Relaxed structures from a DFT study of these cases:
- Sb on Si's site with added H near the interface of nitrided SiO2 on the polar faces of 4H-SiC
- Sb on Si's site near the interface of nitrided SiO2 on the polar faces of 4H-SiC

They can include metastable forms and reference structures, such as a clean host or a free molecule. Learned potentials proposed many of the starting structures, and made any amorphous part.

A periodic cell (C83H4N13O62SbSi121, charge +2), relaxed in r2SCAN:
284
Lattice="11.0972 0 0 -0.4268 11.089 0 -0.4669 -0.38 26.8402" pbc="T T T"
C 7.987 0.702 0.54
C 2.025 2.058 0.712
C 6.344 6.515 0.744
C 3.286 7.287 0.684
C 0.21 7.948 0.676
C 10.131 2.939 0.79
N 5.006 1.377 0.918
C 1.217 5.056 0.858
N 8.376 8.787 0.88
N 5.407 9.567 0.86
N 2.451 10.25 0.94
N 10.544 10.971 0.894
N 7.095 3.607 0.966
N 4.194 4.283 0.968
N 9.252 5.823 1.002
Si 7.105 10.009 1.235
Si 1.577 0.324 1.346
Si 9.73 1.136 1.292
Si 6.682 1.902 1.334
Si 3.757 2.587 1.344
Si 5.029 7.852 1.259
Si 1.995 8.55 1.317
Si 10.048 9.288 1.277
Si 4.14 10.758 1.344
Si 0.764 3.33 1.412
Si 8.778 4.135 1.413
Si 5.843 4.778 1.418
Si 2.946 5.514 1.411
Si -0.156 6.249 1.449
Si 8.051 7.076 1.386
C 1.579 0.377 3.246
C 9.685 1.133 3.208
C 6.711 1.857 3.234
C 4.995 7.772 3.187
C 1.994 8.496 3.223
C 10.127 9.238 3.204
C 7.13 10.027 3.177
C 4.144 10.733 3.241
C 3.714 2.591 3.251
C 0.746 3.333 3.288
C 8.832 4.088 3.289
C 5.856 4.829 3.292
C 2.884 5.563 3.287
C -0.117 6.287 3.307
C 7.982 7.057 3.268
Si 6.7 8.296 3.838
Si 3.713 9.004 3.844
Si 8.839 10.486 3.824
Si 6.278 0.14 3.856
Si 3.29 0.869 3.872
Si 0.301 1.603 3.867
Si 8.408 2.354 3.867
Si 5.427 3.091 3.876
Si 2.456 3.83 3.893
Si 10.547 4.562 3.901
Si 7.557 5.329 3.9
Si 4.584 6.063 3.887
Si 1.593 6.785 3.889
Si 9.691 7.535 3.883
Si 0.724 9.737 3.855
C 8.838 10.479 5.747
C 6.279 0.138 5.769
C 3.295 0.874 5.78
C 0.302 1.607 5.777
C 8.412 2.353 5.775
C 5.434 3.098 5.774
C 2.452 3.835 5.786
C 10.548 4.571 5.79
C 7.556 5.326 5.791
C 4.58 6.063 5.787
C 1.588 6.787 5.791
C 9.689 7.531 5.78
C 6.696 8.279 5.759
C 3.714 9.003 5.765
C 0.73 9.736 5.768
Si 1.589 0.37 6.371
Si 9.686 1.112 6.359
Si 6.702 1.864 6.382
Si 3.734 2.604 6.383
Si 0.739 3.344 6.372
Si 8.831 4.091 6.378
Si 5.853 4.826 6.4
Si 2.878 5.563 6.399
Si -0.126 6.303 6.392
Si 7.979 7.048 6.396
Si 4.996 7.783 6.399
Si 2.011 8.507 6.396
Si 10.118 9.247 6.374
Si 7.127 9.992 6.373
Si 4.148 10.727 6.386
C 1.597 0.369 8.289
C 9.682 1.112 8.282
C 6.695 1.872 8.288
C 3.742 2.61 8.274
C 0.742 3.351 8.267
C 8.824 4.099 8.265
C 5.853 4.824 8.303
C 2.88 5.561 8.295
C -0.13 6.309 8.287
C 7.982 7.044 8.305
C 4.995 7.776 8.307
C 2.009 8.504 8.31
C 10.117 9.243 8.281
C 7.125 9.983 8.284
C 4.152 10.728 8.3
Si 2.043 2.111 8.835
Si 10.108 2.879 8.808
Si -0.54 10.952 8.839
Si 7.936 0.618 8.862
Si 4.992 1.369 8.925
Si 7.131 3.599 8.921
Si 4.154 4.334 8.935
Si 1.168 5.103 8.888
Si 9.269 5.811 8.924
Si 6.275 6.547 8.936
Si 3.295 7.275 8.946
Si 0.297 8.018 8.937
Si 8.41 8.763 8.923
Si 5.423 9.488 8.936
Si 2.455 10.217 8.909
C 2.085 2.219 10.703
C 10.096 2.87 10.69
C 7.918 0.625 10.798
C 4.988 1.37 10.84
C 7.143 3.6 10.832
C 1.162 5.122 10.772
C 9.275 5.8 10.841
C 6.281 6.547 10.841
C 8.406 8.764 10.833
C 2.522 10.141 10.832
C 10.441 10.935 10.766
C 4.169 4.346 10.857
C 3.291 7.259 10.864
C 0.282 8.03 10.865
C 5.436 9.478 10.853
Si 9.618 1.155 10.966
Si 0.728 3.382 11.201
Si 7.985 7.038 11.447
Si 6.684 1.896 11.458
Si 3.753 2.644 11.478
Si 8.853 4.077 11.457
Si 5.877 4.836 11.487
Si 2.859 5.544 11.497
Si -0.123 6.287 11.502
Si 4.994 7.747 11.504
Si 1.999 8.45 11.505
Si 10.081 9.232 11.496
Si 7.127 9.978 11.473
Si 4.196 10.721 11.483
Sb 1.594 0.422 11.596
H 10.202 1.163 12.623
C 0.729 3.28 12.939
C 6.705 1.886 13.328
C 8.007 7.061 13.313
C 3.7 2.614 13.393
C 8.916 4.051 13.383
C 5.915 4.837 13.401
C 2.837 5.514 13.43
C 4.976 7.728 13.427
C 1.974 8.493 13.391
C 10.126 9.317 13.413
C 7.129 10.019 13.363
C 4.147 10.718 13.379
C -0.116 6.258 13.455
C 9.787 1.173 13.647
C 1.6 0.429 13.764
Si 2.241 3.767 13.912
Si -0.358 4.408 13.938
Si 7.665 5.34 13.948
Si 6.272 0.167 13.987
Si 8.398 2.387 14.001
Si 5.443 3.141 14.024
Si 9.683 7.573 13.991
Si 6.705 8.261 13.994
Si 3.693 8.981 13.963
Si 3.392 0.903 14.099
Si 4.564 5.968 14.075
Si 1.578 6.732 14.116
Si 8.806 10.507 14.052
Si 0.411 1.905 14.152
Si 0.723 9.702 14.172
C 0.814 3.409 15.279
H 6.717 8.263 15.473
O 8.38 2.185 15.63
O 7.954 5.453 15.556
O 3.484 8.939 15.58
N 6.31 0.414 15.721
O 3.677 0.994 15.705
O 4.551 5.68 15.706
N 9.508 7.775 15.694
O 8.523 10.693 15.668
N 5.406 3.12 15.774
N 1.642 6.775 15.885
N 0.746 9.392 15.887
Si 7.918 0.742 16.27
Si 5.102 1.492 16.358
H 0.839 3.439 16.367
Si 2.156 8.404 16.355
Si 8.985 6.317 16.466
O 10.358 5.435 16.7
Si 5.018 4.511 16.767
Si -0.624 8.752 16.765
Si 0.617 6.226 17.213
O 6.13 5.192 17.728
O 7.899 0.874 17.835
O 3.914 3.93 17.838
O 8.225 6.782 17.776
O 0.034 7.65 17.759
O 2.63 8.364 17.866
O 9.757 9.672 17.872
O 4.964 1.552 17.963
O 1.168 5.62 18.625
Si 6.879 6.359 18.564
O 5.963 7.685 18.718
O 0.3 0.634 18.834
Si 4.011 2.605 18.795
O 2.544 1.962 18.969
Si 10.021 10.468 19.258
Si 7.621 0.386 19.351
Si 2.485 8.827 19.404
O 6.031 10.34 19.377
O 2.083 10.392 19.36
Si 1.744 0.717 19.581
O 9.018 -0.232 19.826
Si 5.546 8.832 19.792
O 7.446 5.799 19.954
O 3.957 8.764 20.047
O 10.152 6.198 20.125
Si 0.692 6.345 20.053
O 1.439 7.807 20.112
O 7.412 1.743 20.19
O 4.631 2.854 20.248
O -0.361 9.793 20.579
Si 8.814 5.521 20.782
O 8.933 3.897 20.912
O 1.444 0.84 21.179
O 6.256 8.428 21.176
Si 7.924 2.717 21.394
O 1.206 5.615 21.405
Si 5.129 2.63 21.772
Si 0.225 10.66 21.849
O 6.551 3.39 21.953
O 5.424 1.078 22.155
O 8.58 6.177 22.228
O 7.595 10.432 22.177
O 8.665 1.838 22.536
Si 6.613 9.207 22.533
O 10.537 0.04 22.781
O 3.975 3.125 22.77
O 1.273 9.886 22.811
Si 8.983 0.323 23.019
Si 1.301 5.772 23.009
O 5.301 9.808 23.25
O 2.357 6.917 23.439
Si 5.273 0.237 23.532
Si 7.731 6.625 23.507
O 7.343 8.181 23.5
O 1.826 4.372 23.591
O 6.397 5.717 23.657
O -0.097 6.134 23.725
O 3.716 0.224 23.883
Si 3.187 3.662 24.061
Si 2.041 10.347 24.169
O 8.637 0.005 24.587
O 4.593 7.318 24.715
O 6.142 0.866 24.772
O 4.208 4.678 24.799
Si 5.303 5.861 24.826
O 8.634 6.523 24.824
Si 2.995 7.518 24.788
O 2.576 9.051 24.949
O 1.503 0.12 25.134
O 2.659 2.526 25.087
Si 10.13 6.049 25.085
O -0.053 2.151 25.201
O 8.267 2.371 25.348
Si 7.602 0.867 25.502
O 9.995 4.467 25.46
Si 1.423 1.646 25.671
Si 9.737 2.91 25.804
O 2.519 6.69 26.114
O -0.282 7.143 26.113
O 6.149 5.857 26.201
H 0.795 4.68 26.608

A periodic cell (C83H4N13O62SbSi121, charge +2), relaxed in r2SCAN:
284
Lattice="11.0972 0 0 -0.4268 11.089 0 -0.4669 -0.38 26.8402" pbc="T T T"
C 7.975 0.705 0.545
C 2.011 2.062 0.719
C 3.271 7.292 0.691
C 0.195 7.952 0.684
C 10.116 2.943 0.797
C 6.329 6.521 0.754
N 4.989 1.383 0.926
C 1.2 5.061 0.869
N 8.36 8.791 0.89
N 5.39 9.573 0.869
N 2.433 10.255 0.947
N 10.529 10.976 0.904
N 7.079 3.614 0.973
N 4.177 4.289 0.979
N 9.236 5.829 1.011
Si 7.089 10.014 1.245
Si 9.715 1.141 1.304
Si 6.667 1.908 1.34
Si 5.012 7.858 1.269
Si 1.978 8.556 1.325
Si 10.032 9.293 1.288
Si 1.56 0.33 1.357
Si 3.74 2.593 1.356
Si 0.748 3.335 1.423
Si 8.762 4.14 1.422
Si 5.826 4.783 1.429
Si 2.929 5.52 1.422
Si 8.035 7.081 1.399
Si 4.122 10.764 1.353
Si -0.173 6.254 1.46
C 9.667 1.141 3.218
C 6.691 1.864 3.241
C 4.975 7.778 3.196
C 1.974 8.504 3.233
C 10.109 9.245 3.215
C 7.112 10.034 3.185
C 1.559 0.385 3.256
C 3.693 2.598 3.263
C 0.727 3.34 3.299
C 8.814 4.094 3.299
C 5.838 4.835 3.304
C 2.863 5.569 3.298
C -0.136 6.293 3.32
C 7.964 7.062 3.281
C 4.123 10.741 3.25
Si 6.68 8.303 3.846
Si 8.819 10.494 3.836
Si 6.258 0.147 3.864
Si 3.267 0.877 3.885
Si 0.282 1.611 3.882
Si 8.388 2.36 3.878
Si 5.406 3.096 3.888
Si 2.434 3.836 3.908
Si 10.528 4.568 3.916
Si 7.54 5.333 3.913
Si 4.563 6.069 3.897
Si 1.573 6.792 3.901
Si 9.674 7.543 3.897
Si 3.693 9.012 3.851
Si 0.704 9.747 3.868
C 6.255 0.146 5.775
C 3.268 0.883 5.795
C 0.279 1.618 5.79
C 8.389 2.361 5.783
C 5.406 3.103 5.787
C 2.424 3.843 5.804
C 10.527 4.578 5.808
C 7.538 5.329 5.805
C 4.555 6.07 5.798
C 1.566 6.798 5.803
C 9.67 7.541 5.795
C 6.673 8.287 5.764
C 3.691 9.011 5.77
C 0.708 9.75 5.783
C 8.816 10.491 5.755
Si 1.562 0.386 6.398
Si 9.663 1.125 6.381
Si 6.68 1.87 6.392
Si 3.703 2.611 6.402
Si 0.713 3.348 6.401
Si 8.813 4.089 6.4
Si 5.83 4.832 6.405
Si 2.85 5.571 6.413
Si -0.145 6.31 6.406
Si 7.957 7.057 6.399
Si 4.973 7.791 6.401
Si 1.989 8.521 6.403
Si 10.094 9.264 6.389
Si 7.106 10.003 6.382
Si 4.123 10.736 6.391
C 1.562 0.391 8.325
C 9.657 1.127 8.282
C 6.672 1.876 8.291
C 3.704 2.618 8.302
C 0.709 3.356 8.302
C 8.81 4.094 8.294
C 5.826 4.833 8.305
C 2.845 5.569 8.315
C -0.149 6.315 8.307
C 7.957 7.054 8.305
C 4.967 7.785 8.307
C 1.985 8.521 8.317
C 10.092 9.265 8.294
C 7.101 9.998 8.287
C 4.121 10.736 8.303
Si 10.935 -0.102 8.887
Si 7.937 0.636 8.896
Si 4.97 1.376 8.92
Si 2.001 2.131 8.889
Si 10.088 2.857 8.884
Si 7.103 3.602 8.913
Si 4.128 4.344 8.939
Si 1.136 5.092 8.92
Si 9.24 5.821 8.916
Si 6.249 6.558 8.929
Si 3.267 7.288 8.947
Si 0.271 8.038 8.93
Si 8.384 8.779 8.919
Si 5.399 9.5 8.928
Si 2.423 10.237 8.919
C 10.82 -0.124 10.798
C 7.9 0.635 10.789
C 4.957 1.374 10.826
C 2.04 2.247 10.795
C 10.088 2.851 10.777
C 7.105 3.606 10.821
C 1.13 5.111 10.832
C 9.243 5.821 10.83
C 6.251 6.56 10.835
C 8.378 8.778 10.829
C 5.399 9.483 10.841
C 2.49 10.161 10.85
C 4.143 4.359 10.857
C 3.261 7.272 10.866
C 0.261 8.052 10.855
Si 9.578 1.146 11.37
Si 6.657 1.886 11.431
Si 0.687 3.387 11.361
Si 8.818 4.085 11.396
Si 7.952 7.059 11.432
Si 7.087 9.997 11.446
Si 3.749 2.654 11.479
Si 5.85 4.849 11.474
Si 2.845 5.558 11.501
Si -0.155 6.325 11.452
Si 4.966 7.76 11.495
Si 1.974 8.468 11.502
Si 10.058 9.255 11.48
Si 4.171 10.732 11.473
Sb 1.541 0.423 11.631
C 9.484 1.086 13.213
C 0.732 3.377 13.206
C 6.658 1.9 13.308
C 8.841 4.075 13.334
C 7.971 7.081 13.301
C 7.064 9.989 13.341
C 3.736 2.637 13.365
C 5.888 4.858 13.39
C 2.851 5.564 13.428
C -0.157 6.33 13.428
C 4.947 7.743 13.423
C 1.944 8.512 13.39
C 10.101 9.339 13.399
C 4.14 10.726 13.37
H 10.483 1.315 13.589
Si 10.558 4.568 13.719
C 1.618 0.43 13.823
Si 8.352 2.365 13.916
Si 7.612 5.369 13.925
Si 8.732 10.505 13.94
Si 6.267 0.173 13.974
Si 5.446 3.154 14.008
Si 2.409 3.846 14.024
Si 9.628 7.624 13.976
Si 6.661 8.269 13.986
Si 3.669 8.998 13.957
Si 3.437 0.923 14.111
Si 4.563 6.002 14.078
Si 1.571 6.754 14.103
Si 0.689 9.707 14.192
Si 0.906 2.058 14.492
O 8.471 2.198 15.545
O 7.936 5.438 15.527
H 6.688 8.262 15.467
C 1.703 3.166 15.606
O 3.46 8.962 15.573
O 8.615 10.743 15.574
N 6.385 0.432 15.706
O 3.774 0.962 15.706
O 4.554 5.682 15.706
N 9.478 7.755 15.681
N 5.438 3.132 15.763
N 1.652 6.776 15.86
N 0.713 9.373 15.898
Si 8.005 0.766 16.217
Si 2.138 8.405 16.342
Si 5.18 1.5 16.357
Si 9.016 6.259 16.418
O 10.413 5.363 16.527
H 2.134 2.948 16.571
Si 5.043 4.514 16.763
Si 10.447 8.707 16.764
Si 0.634 6.163 17.16
O 6.158 5.195 17.715
O -0.004 7.563 17.72
O 7.997 0.893 17.786
O 8.335 6.648 17.79
O 2.602 8.359 17.85
O 3.96 3.923 17.852
O 9.735 9.612 17.887
O 5.047 1.565 17.964
O 1.153 5.576 18.595
Si 6.943 6.337 18.551
O 6.086 7.706 18.651
O 0.381 0.554 18.764
Si 4.065 2.591 18.799
O 2.605 1.917 18.935
Si 10.055 10.445 19.242
Si 7.677 0.409 19.303
O 6.099 10.346 19.313
Si 2.53 8.795 19.397
O 2.162 10.366 19.419
Si 1.794 0.683 19.563
Si 5.622 8.833 19.73
O 9.077 -0.175 19.815
O 7.451 5.796 19.969
Si 0.703 6.32 20.032
O 4.032 8.707 19.966
O 10.162 6.193 20.124
O 1.475 7.771 20.088
O 7.428 1.754 20.15
O 4.644 2.849 20.263
O -0.338 9.777 20.571
Si 8.828 5.512 20.786
O 8.953 3.888 20.894
O 1.436 0.847 21.145
O 6.307 8.439 21.127
Si 7.941 2.71 21.374
O 1.209 5.602 21.395
Si 5.149 2.627 21.785
Si 0.237 10.663 21.835
O 6.574 3.384 21.945
O 5.443 1.072 22.151
O 8.589 6.15 22.237
O 7.618 10.429 22.164
O 8.677 1.831 22.517
Si 6.631 9.204 22.502
O 10.552 0.038 22.771
O 4.001 3.119 22.789
O 1.291 9.9 22.796
Si 8.998 0.321 23.013
Si 1.302 5.764 23.003
O 5.307 9.796 23.207
O 2.352 6.913 23.438
Si 5.286 0.221 23.521
Si 7.732 6.615 23.506
O 7.344 8.17 23.472
O 1.837 4.364 23.576
O 6.396 5.713 23.667
O -0.093 6.12 23.73
O 3.73 0.217 23.879
Si 3.193 3.66 24.068
Si 2.046 10.353 24.167
O 8.649 0.006 24.581
O 4.585 7.319 24.712
O 6.152 0.839 24.765
O 4.205 4.682 24.81
Si 5.299 5.866 24.834
O 8.636 6.532 24.823
Si 2.986 7.517 24.789
O 2.566 9.05 24.945
O 1.507 0.128 25.126
O 2.655 2.529 25.094
Si 10.128 6.049 25.09
O -0.06 2.154 25.208
O 8.261 2.365 25.347
Si 7.607 0.857 25.503
O 9.982 4.468 25.466
Si 1.418 1.649 25.678
Si 9.728 2.91 25.812
O 2.511 6.693 26.119
O -0.289 7.144 26.12
O 6.141 5.87 26.211
H 0.779 4.684 26.619

A periodic cell (C83H4N13O62SbSi121, charge +2), relaxed in r2SCAN:
284
Lattice="11.0972 0 0 -0.4268 11.089 0 -0.4669 -0.38 26.8402" pbc="T T T"
C 7.983 0.707 0.54
C 2.021 2.063 0.715
C 6.339 6.52 0.749
C 3.281 7.292 0.689
C 0.205 7.954 0.682
C 10.126 2.945 0.793
N 5 1.382 0.921
C 1.211 5.062 0.862
N 8.371 8.792 0.884
N 5.401 9.573 0.864
N 2.445 10.255 0.943
N 10.54 10.976 0.898
N 7.09 3.613 0.968
N 4.188 4.288 0.972
N 9.246 5.829 1.005
Si 7.1 10.014 1.24
Si 9.725 1.142 1.297
Si 6.677 1.907 1.337
Si 5.024 7.858 1.265
Si 1.989 8.556 1.321
Si 10.043 9.294 1.283
Si 4.135 10.763 1.349
Si 1.572 0.329 1.351
Si 3.752 2.592 1.351
Si 0.759 3.336 1.417
Si 8.772 4.14 1.417
Si 5.837 4.782 1.423
Si 2.94 5.519 1.416
Si 8.045 7.082 1.392
Si -0.162 6.254 1.454
C 9.679 1.139 3.211
C 6.705 1.861 3.237
C 4.989 7.778 3.192
C 1.988 8.502 3.227
C 10.121 9.244 3.207
C 7.124 10.034 3.18
C 4.138 10.738 3.247
C 1.573 0.383 3.25
C 3.708 2.595 3.257
C 0.74 3.338 3.291
C 8.826 4.093 3.293
C 5.851 4.833 3.297
C 2.878 5.568 3.291
C -0.124 6.292 3.312
C 7.976 7.063 3.274
Si 6.694 8.303 3.844
Si 3.707 9.01 3.848
Si 8.832 10.492 3.829
Si 6.273 0.145 3.862
Si 3.282 0.874 3.879
Si 0.295 1.609 3.873
Si 8.401 2.359 3.873
Si 5.422 3.095 3.882
Si 2.449 3.834 3.898
Si 10.541 4.567 3.906
Si 7.552 5.334 3.905
Si 4.579 6.068 3.89
Si 1.587 6.791 3.893
Si 9.685 7.543 3.889
Si 0.718 9.744 3.861
C 8.83 10.486 5.748
C 6.273 0.143 5.776
C 3.285 0.877 5.789
C 0.295 1.612 5.78
C 8.404 2.358 5.777
C 5.428 3.099 5.781
C 2.442 3.839 5.793
C 10.541 4.576 5.795
C 7.552 5.33 5.796
C 4.576 6.069 5.788
C 1.583 6.794 5.793
C 9.682 7.541 5.784
C 6.69 8.288 5.764
C 3.708 9.008 5.768
C 0.723 9.742 5.774
Si 1.577 0.375 6.384
Si 9.678 1.118 6.368
Si 6.7 1.866 6.396
Si 3.727 2.607 6.387
Si 0.728 3.346 6.383
Si 8.825 4.091 6.387
Si 5.848 4.83 6.401
Si 2.873 5.568 6.396
Si -0.134 6.31 6.389
Si 7.973 7.055 6.397
Si 4.991 7.788 6.4
Si 2.005 8.514 6.398
Si 10.109 9.26 6.384
Si 7.124 10.003 6.386
Si 4.141 10.732 6.39
C 1.578 0.373 8.308
C 9.673 1.116 8.264
C 6.695 1.87 8.302
C 3.734 2.612 8.28
C 0.725 3.353 8.282
C 8.82 4.097 8.274
C 5.844 4.828 8.304
C 2.875 5.566 8.29
C -0.139 6.319 8.281
C 7.975 7.05 8.304
C 4.991 7.782 8.307
C 2.004 8.511 8.314
C 10.109 9.26 8.293
C 7.123 9.999 8.297
C 4.142 10.731 8.307
Si 2.032 2.115 8.836
Si 10.082 2.849 8.845
Si -0.151 -0.106 8.879
Si 7.968 0.635 8.914
Si 4.99 1.372 8.925
Si 7.123 3.6 8.92
Si 4.146 4.336 8.932
Si 1.159 5.114 8.871
Si 9.26 5.814 8.914
Si 6.27 6.55 8.931
Si 3.291 7.278 8.94
Si 0.288 8.03 8.929
Si 8.402 8.771 8.923
Si 5.423 9.495 8.934
Si 2.444 10.225 8.912
C 2.072 2.232 10.713
C 10.076 2.847 10.712
C 1.158 5.146 10.749
C 10.829 -0.13 10.804
C 7.949 0.642 10.829
C 4.975 1.369 10.842
C 7.129 3.603 10.829
C 9.267 5.812 10.831
C 6.274 6.547 10.838
C 8.4 8.768 10.833
C 4.158 4.344 10.859
C 3.291 7.256 10.862
C 0.28 8.038 10.856
C 5.432 9.478 10.851
C 2.514 10.145 10.855
Si 0.695 3.41 11.14
Si 9.633 1.174 11.414
Si 6.681 1.887 11.441
Si 8.847 4.082 11.426
Si 7.977 7.045 11.438
Si 3.742 2.642 11.476
Si 5.868 4.835 11.479
Si 2.849 5.54 11.489
Si -0.132 6.303 11.473
Si 4.993 7.747 11.496
Si 1.997 8.439 11.494
Si 10.08 9.239 11.481
Si 7.125 9.997 11.46
Si 4.198 10.719 11.479
Sb 1.56 0.429 11.571
C 0.717 3.367 12.878
C 9.695 1.181 13.329
C 6.668 1.89 13.319
C 7.994 7.063 13.308
C 3.67 2.596 13.405
C 8.886 4.069 13.358
C 5.898 4.833 13.397
C 2.825 5.487 13.437
C -0.127 6.29 13.439
C 4.976 7.715 13.424
C 1.992 8.44 13.38
C 10.127 9.313 13.401
C 7.132 10.01 13.356
C 4.174 10.695 13.378
C 1.708 0.279 13.763
Si 8.359 2.388 13.943
Si 2.204 3.744 13.91
Si -0.416 4.485 13.896
Si 7.643 5.346 13.941
Si 6.293 0.159 13.981
Si 0.095 2.091 13.968
Si 5.426 3.143 14.024
Si 9.657 7.587 13.986
Si 6.701 8.263 13.991
Si 3.702 8.959 13.96
Si 8.815 10.546 13.973
Si 3.461 0.875 14.104
Si 4.555 5.959 14.074
Si 1.579 6.705 14.114
Si 0.733 9.586 14.15
H 1.139 0.773 14.605
C 0.669 3.395 15.232
O 7.941 5.454 15.55
H 6.71 8.264 15.47
O 8.426 2.203 15.574
O 3.482 8.919 15.576
O 8.612 10.76 15.6
N 6.359 0.421 15.717
O 3.723 0.974 15.711
O 4.547 5.676 15.706
N 9.497 7.773 15.69
N 5.42 3.121 15.774
N 1.635 6.749 15.885
N 0.75 9.36 15.873
Si 7.976 0.764 16.235
H 0.613 3.359 16.317
Si 5.146 1.491 16.363
Si 2.16 8.374 16.354
Si 8.971 6.316 16.461
O 10.345 5.433 16.7
Si 5.021 4.511 16.767
Si -0.629 8.745 16.756
Si 0.605 6.219 17.218
O 6.127 5.192 17.732
O 7.96 0.889 17.803
O 3.915 3.923 17.831
O 8.218 6.784 17.773
O 0.026 7.647 17.756
O 2.634 8.33 17.863
O 9.763 9.681 17.855
O 4.998 1.558 17.966
O 1.155 5.614 18.629
Si 6.871 6.367 18.563
O 5.951 7.691 18.7
O 0.293 0.643 18.827
Si 4.018 2.599 18.788
O 2.554 1.942 18.933
Si 10.021 10.471 19.25
Si 7.632 0.395 19.314
O 2.064 10.378 19.316
O 6.037 10.353 19.321
Si 2.484 8.82 19.393
Si 1.745 0.71 19.559
O 9.013 -0.241 19.812
Si 5.548 8.853 19.765
O 7.438 5.819 19.958
O 3.959 8.79 20.032
O 10.145 6.207 20.125
Si 0.686 6.345 20.059
O 1.441 7.803 20.111
O 7.413 1.746 20.158
O 4.612 2.849 20.249
O -0.36 9.8 20.571
Si 8.808 5.524 20.779
O 8.926 3.898 20.881
O 6.264 8.458 21.146
O 1.465 0.835 21.159
Si 7.918 2.719 21.37
O 1.196 5.616 21.41
Si 5.123 2.633 21.771
Si 0.229 10.669 21.84
O 6.547 3.395 21.927
O 5.426 1.083 22.152
O 8.579 6.155 22.234
O 7.606 10.438 22.172
O 8.655 1.846 22.518
Si 6.618 9.216 22.516
O 10.542 0.07 22.763
O 3.977 3.132 22.774
O 1.268 9.894 22.808
Si 8.986 0.337 23.012
Si 1.295 5.775 23.016
O 5.305 9.812 23.235
O 2.353 6.92 23.441
Si 5.275 0.239 23.529
Si 7.727 6.621 23.506
O 7.34 8.175 23.473
O 1.823 4.374 23.592
O 6.393 5.715 23.662
O -0.102 6.139 23.731
O 3.717 0.225 23.877
Si 3.184 3.666 24.065
Si 2.038 10.354 24.168
O 8.643 0.017 24.579
O 4.59 7.322 24.712
O 6.145 0.864 24.768
O 4.203 4.683 24.803
Si 5.298 5.866 24.831
O 8.63 6.535 24.824
Si 2.991 7.523 24.79
O 2.571 9.056 24.946
O 1.501 0.127 25.13
O 2.657 2.528 25.088
Si 10.123 6.056 25.091
O -0.056 2.16 25.204
O 8.264 2.376 25.347
Si 7.604 0.87 25.502
O 9.986 4.474 25.461
Si 1.42 1.651 25.676
Si 9.732 2.916 25.809
O 2.517 6.696 26.117
O -0.287 7.149 26.117
O 6.144 5.865 26.206
H 0.789 4.686 26.611
